First-principles data

formula  space group  system  functional  result  lab value
tetragonal Os4Ga  I4/m  -  PBEsol  lattice parameter a 6.051 angstrom; unit-cell parameter c 3.825 angstrom; density 19.70 g cm⁻³; mean nearest-neighbor separation 2.662 angstrom; average nearest-neighbor distance around Os (CN = 12) 2.704 angstrom  -
orthorhombic VPd5(010) surface  Cmmm  5.7 Å thick  r2SCAN+rVV10  average DOS within approximately ±0.2 eV of the Fermi level 0.954 states/eV per atom; DOS spin polarization near EF 29.94 %; maximum local spin moment 1.538 μB  -
tetragonal Pt2NiPdAu2Ga2  P4mm  -  r2SCAN+rVV10  average DOS within approximately ±0.4 eV of the Fermi level 0.307 states/eV per atom  -
cubic HfCoNi4  F-43m  -  mBEEF  average DOS within approximately ±0.4 eV of the Fermi level 0.673 states/eV per atom; DOS spin polarization near EF -31.20 %; maximum local spin moment 1.803 μB  -
KNbO3  Fd-3m  Rb substitutional on K, 1/8 substitution  HSE06  ΔE_sub 0.22 eV  -
monoclinic ordered Cd0.6Zn0.2Hg0.2Se0.2Te0.8  Pm  -  PET-MAD-S 1.6 (machine-learned potential)  ΔEf -0.53 eV atom⁻¹  -
orthorhombic Cu2O(100) surface  Cmcm  7.4 Å thick  HSE12s  ionisation energy 6.34 eV  Cu2O (Pn-3m): ionisation energy = 5.15 eV (photoemission threshold)
monoclinic TaV2N  C2/m  -  PBEsol  V/N 12.1 Å³/atom  -